{"formula": "MgZnTe2", "case": "(110) film, about 11 Å thick", "xc": "DFT-LDA", "EA [eV]": 3.66}
{"formula": "PbZnTe2", "sg": "R3m", "case": "sheet, 2 layers", "xc": "HSE06+D3", "remark": "doubtful", "EA [eV]": 4.14}
{"formula": "(100)-oriented tetragonal ordered Mg0.8Zn0.2Se surface", "sg": "I-4m2", "case": "4.1 Å film", "xc": "r2SCAN meta-GGA", "EA [eV]": 3.14}
{"formula": "AsBa3Na3Sb2", "case": "(10-10) film, about 7 Å thick (on the ordered crystal's own axes), with Ca for the outermost Ba", "xc": "PBEsol+D3", "EA [eV]": 2.89}
{"formula": "(001)-oriented orthorhombic Bi2SSe2 surface", "sg": "Pnma", "case": "11.5 Å film", "xc": "r2SCAN meta-GGA", "EA [eV]": 4.19}
{"formula": "(111)-oriented cubic Ba2H6Mg surface", "sg": "Fm-3m", "case": "9.2 Å film", "xc": "r2SCAN meta-GGA", "EA [eV]": 0.68}
{"formula": "monoclinic Bi2I2SSe", "sg": "Pm", "case": "sheet, 2 layers", "xc": "r²SCAN+D3(BJ)", "remark": "doubtful", "EA [eV]": 4.38}
{"formula": "CaInClBr2", "sg": "Cmcm", "case": "(110) surface, 12.2 Å film", "xc": "SOGGA", "EA [eV]": 2.92}
{"formula": "rhombohedral BiCO3", "sg": "R-3m", "case": "sheet, 2 layers", "xc": "HISS", "EA [eV]": 2.64}
{"formula": "trigonal Al2Mg2S3Te2", "sg": "P-3m1", "case": "sheet, 1 layer", "xc": "HSE06+D3", "EA [eV]": 2.55}
{"formula": "(100)-oriented tetragonal CdGeK2Se4 surface", "sg": "I-42m", "case": "7.9 Å film", "xc": "HSE06 hybrid DFT", "EA [eV]": 3.17}
{"formula": "(101)-oriented tetragonal AlCa4Sn3 surface", "sg": "I4/mcm", "case": "10.6 Å film", "xc": "DFT-LDA", "EA [eV]": 3.31}
{"formula": "(11-20)-oriented rhombohedral ordered Cd0.5Hg0.5Se0.5Te0.5 surface", "sg": "R3m", "case": "6.7 Å film", "xc": "DFT (PBEsol)", "EA [eV]": 4.34}
{"formula": "(110)-oriented cubic PoSn surface", "sg": "F-43m", "case": "5.1 Å film", "xc": "HSE06 hybrid DFT", "EA [eV]": 3.54}
{"formula": "(110)-oriented columbite-type O2Sn surface", "case": "7.3 Å film", "xc": "r²SCAN+D3(BJ)-ATM", "EA [eV]": 5.57, "lab value": "O2Sn (rutile, P42/mnm): electron affinity 4.5 eV (approximate, from conduction band minimum versus vacuum)"}
{"formula": "(111)-oriented cubic Ba2H6Os surface", "sg": "Fm-3m", "case": "13.8 Å film", "xc": "DFT (PBEsol)", "EA [eV]": 0.94}
{"formula": "monoclinic AgCrP2S6", "sg": "P2/c", "case": "sheet, 1 layer", "xc": "r2SCAN meta-GGA", "remark": "not the ground state", "EA [eV]": 4.82}
{"formula": "(010)-oriented monoclinic ClHORb2 surface", "sg": "P21/m", "case": "8.8 Å film", "xc": "HSE06 hybrid DFT", "EA [eV]": 1.21}
{"formula": "(11-20)-oriented rhombohedral AuCsF6 surface", "sg": "R-3", "case": "4.0 Å film", "xc": "optB88-vdW", "EA [eV]": 6.51}
{"formula": "Bi3S6Sb", "case": "(110) film, about 8 Å thick (on the ordered crystal's own axes)", "xc": "mTASK", "EA [eV]": 3.85}
{"formula": "(010)-oriented monoclinic Cs2Pb2STe2 surface", "sg": "C2/m", "case": "5.2 Å film", "xc": "r2SCAN meta-GGA", "EA [eV]": 1.76}
{"formula": "(11-20)-oriented rhombohedral GeMgO6Y2 surface", "sg": "R-3", "case": "5.4 Å film", "xc": "r2SCAN meta-GGA", "EA [eV]": 2.66}
{"formula": "(11-20)-oriented hexagonal OSrTeZn surface", "sg": "P63mc", "case": "4.2 Å film", "xc": "r²SCAN+D4", "EA [eV]": 1.94}
{"formula": "ZrO2", "case": "(110) film, about 7 Å thick, with S for the outermost O", "xc": "mBEEF", "EA [eV]": 4.15}
{"formula": "monoclinic ordered WSe0.5Te1.5", "sg": "Cm", "case": "sheet, 2 layers", "xc": "r²SCAN+rVV10", "remark": "doubtful", "EA [eV]": 3.56}
{"formula": "(001)-oriented orthorhombic ordered Si0.5Sn0.5 surface", "sg": "Pnnm", "case": "10.6 Å film, hydrogen-capped", "xc": "mBEEF", "EA [eV]": 3.56}
{"formula": "In5Ga3Te2Se6", "sg": "Cm", "case": "sheet, 2 layers", "xc": "N12", "remark": "doubtful", "EA [eV]": 4.10}
{"formula": "(010)-oriented monoclinic SeTe2Zn3 surface", "sg": "Cc", "case": "6.3 Å film", "xc": "DFT (PBEsol)", "EA [eV]": 3.75}
{"formula": "(10-11)-oriented trigonal BaSb2Zn2 surface", "sg": "P-3m1", "case": "10.5 Å film", "xc": "r²SCAN+SOC", "EA [eV]": 3.22}
{"formula": "(100)-oriented tetragonal AgAsO4Zn surface", "sg": "I-4", "case": "5.0 Å film", "xc": "HISS+SOC", "EA [eV]": 3.25}
{"formula": "In2TeSe", "sg": "Cm", "case": "sheet, 1 layer", "xc": "r²SCAN+D3(BJ)", "remark": "doubtful", "EA [eV]": 3.73}
{"formula": "ordered Mg0.5Zn0.5Sn2O3", "case": "Mg_Sn[0] defect (site 3 of 4) in a sheet, 36-atom cell", "xc": "HSE03", "remark": "doubtful", "EA [eV]": 2.43}